Computed values

With HSE12s, we obtain for ScIn3S6 (R-3) (remark: doubtful: it includes the strain energy of another functional's geometry) a relative energy E_rel (reference: R3 ordering) of -8.536 meV atom⁻¹.